First-principles data

| formula | symmetry | case | functional | remark | result |
|---|---|---|---|---|---|
| orthorhombic KInS | Cmcm | Se replacing S (SeS), substitution level 1/12 | HSE06 | doubtful: it includes the strain energy of another functional's geometry | ΔE<sub>sub</sub> 0.12 eV |
| Ti<sub>2</sub>ZnAl<sub>3</sub> | - | (100) slab, about 8 Å thick, orientation given in the ordered crystal's axes, with indium in place of the outermost aluminum | PBEsol | - | N(E) within ~0.2 eV of E<sub>F</sub> 0.670 states/eV per atom |
| triclinic Sc<sub>6</sub>Si<sub>2</sub>Te<sub>3</sub>Se | P-1 | neutral Te-on-Sc antisite defect (TeSc) (next to 1 Se, 2 Si and 3 Te), 36-atom supercell | r2SCAN | - | N(E) within ~0.4 eV of E<sub>F</sub> 0.351 states/eV per atom |
| monoclinic PdCuP<sub>2</sub>O<sub>7</sub> | C2 | - | PBEsol | not the ground state | cell length a 7.781 angstrom; lattice parameter b 8.197 angstrom; unit-cell edge length c 5.029 angstrom |